Computed values

Task: estimate the ωB97M-V/SMD//B3LYP-D4 with 12 explicit outer waters result for the [Sn(NH2OH)(H2O)4]²⁺ complex in water (square pyramidal, singlet, ligand bound by 1 O on N, protonated at amine N; ligand, in any protonation state: hydroxylamine).
Answer: Σq_IAO(outer H2O) 0.43 e

Q: What does ωB97M-V/SMD//B3LYP-D4 with 12 explicit outer waters give for the [Co(C2H3N3)(OH)(H2O)4]²⁺ complex in water (octahedral, singlet, ligand bound by 1 ring N, protonated at ring N; ligand, in any protonation state: 1,2,4-triazole)?
A: The Σq_IAO(outer H2O) is 0.48 e.